First-principles data

Calculations on monoclinic Cr3KO8 in C2/m with r2SCAN+U and HSE06 yield an optical dielectric constant of 3.62, an ε_ion of 3.71, a refractive index of 1.90, a linear birefringence of 0.243, a below-gap reflectance of 0.097 and an electronic polarisability of 19.8 Å³ per formula unit.
With r2SCAN with spin–orbit coupling, we obtain for hole transport in CuAu-ordered GaSb0.5As0.5 in P-4m2 (remark: The undoped crystal's own electrons and holes change the coefficient by 10 μV/K or more up to 10¹⁹ per cm³ at 600 K and up to 10¹⁹ at 900 K, and the second set's often at heavier doping and lower temperature too. Those values, of which some even have their sign reversed, hang on the gap, and on giving electrons and holes the same relaxation time. r2SCAN usually makes a gap too narrow. HSE06 gives these bands a gap of 0.47 eV) a thermopower S with 1e+18 carriers/cm³ at 900 K of -93 μV K⁻¹, a thermopower S with 1e+19 carriers/cm³ at 900 K of 114 μV K⁻¹, a thermopower S with 1e+20 carriers/cm³ at 900 K of 195 μV K⁻¹ and a thermopower S with 1e+21 carriers/cm³ at 900 K of 86 μV K⁻¹.
With r2SCAN+rVV10, we obtain for monoclinic Al2As4Ba2Sr in C2/m (T/K = 300) a frequency at 50% cumulative lattice thermal conductivity for 100 nm grains of 56 cm-1 and a frequency at 90% cumulative lattice thermal conductivity for 100 nm grains of 138 cm-1.
With r2SCAN+U and PBEsol+U, we obtain for trigonal CoO5Zn4 in P3m1 a maximum thickness-shear electromechanical coupling coefficient k² of 12.7 %, a largest thin-film piezoelectric coefficient e31,f of 1.22 C/m2 and a highest figure of merit for piezoelectric energy harvesting of 15.2 GPa.
With DFT (r2SCAN), we obtain for Cu2MnSiS4 in Pmn21 a root-mean-square displacement of Cu along one axis at 0 K of 0.053 Å, a root-mean-square displacement of Mn along one axis at 0 K of 0.052 Å, a root-mean-square displacement of Si along one axis at 0 K of 0.048 Å and a root-mean-square displacement of S along one axis at 0 K of 0.050 Å.
Calculations on zero-dimensional perovskite Br6Cs4Sn with r2SCAN+rVV10 yield an average second-order on-site IFC of Cs atoms of 27 N/m, an average second-order on-site IFC of Sn atoms of 62 N/m and an average second-order on-site IFC of Br atoms of 30 N/m.
Calculations on YAlSe3 in Cmc21 with r2SCAN+rVV10 yield an Y-projected ⟨ωph⟩ of 144 cm-1, an Al-projected ⟨ωph⟩ of 300 cm-1 and a Se-projected ⟨ωph⟩ of 139 cm-1.
With DFT (r2SCAN), we obtain for triclinic stannous pyrophosphate an average second-order on-site IFC of Sn atoms of 165 N/m, an average second-order on-site IFC of P atoms of 993 N/m and an average second-order on-site IFC of O atoms of 343 N/m.
Calculations on trigonal ordered CuIn0.5Ga0.5O2 in P-3m1 with DFT (r2SCAN) yield a vibrational free energy at 50 K of 60 meV atom⁻¹, a vibrational free energy at 100 K of 57 meV atom⁻¹, a vibrational free energy at 200 K of 46 meV atom⁻¹, a vibrational free energy at 298 K of 26 meV atom⁻¹, a vibrational free energy at 600 K of -72 meV atom⁻¹ and a vibrational free energy at 1000 K of -257 meV atom⁻¹.
With HSE06 with spin–orbit coupling, we obtain for BaCa2BiAs in P4mm an intrinsic carrier conc. (T = 900 K) of 9.6e+15 cm⁻³.
Calculations on orthorhombic tungsten digermanide in Pnma with HSE06 with spin–orbit coupling yield an intrinsic electrical conductivity in the c direction divided by the relaxation time at 300 K of 38 ×10¹⁸ per Ω m s, an intrinsic electrical conductivity in the c direction divided by the relaxation time at 600 K of 38 ×10¹⁸ per Ω m s and an intrinsic electrical conductivity in the c direction divided by the relaxation time at 900 K of 39 ×10¹⁸ per Ω m s.
Calculations on orthorhombic BaIn2La2S7 in Pbam with DFT (r2SCAN) yield an optical dielectric constant of 6.36, an ε_ion of 17.5, a refractive index of 2.52, a linear birefringence of 0.029, a below-gap reflectance of 0.187 and an electronic polarisability of 45.7 Å³ per formula unit.